Compound & System & Method & Remark & Result \\
\hline
adsorbed Al(N(CH$_{3}$)$_{2}$)2[MeC(NMe)2] on the aluminum/rhodium-terminated (110) surface of RhAl & Me-amd: N,N'-dimethylacetamidinate & rev-vdW-DF2 & - & shortest bond from adsorbate Al to surface Rh 2.42 Å; shortest bond from adsorbate Al to surface Al 2.78 Å; shortest bond from adsorbate N to surface Al 2.02 Å; longest Al-N bond length within the adsorbate 1.97 Å; longest C-N bond length within the adsorbate 1.48 Å; C-C bond length within the adsorbate 1.51 Å \\
AlCl3 adsorbed on bare Rh(111) & coverage 1.01 per nm², intact & rev-vdW-DF2 & at best metastable, as a reacted form is lower in r2SCAN+rVV10 & shortest bond from adsorbate Al to surface Rh 2.44 Å \\